Simulation summary

| formula | system | functional | remark | 15 eV total electron ionisation (EI) cross-section [Å²] | 20 eV total electron ionisation (EI) cross-section [Å²] | 30 eV total electron ionisation (EI) cross-section [Å²] | 50 eV total electron ionisation (EI) cross-section [Å²] | 70 eV total electron ionisation (EI) cross-section [Å²] | 100 eV total electron ionisation (EI) cross-section [Å²] |
|---|---|---|---|---|---|---|---|---|---|
| gaseous 2-C4F6 | name: hexafluoro-2-butyne | binary-encounter-Bethe (BEB) theory on Hartree-Fock orbitals with an ωB97M-V threshold | not checked against measurements | 0.374 | 1.23 | 4.25 | 8.17 | 9.93 | 10.8 |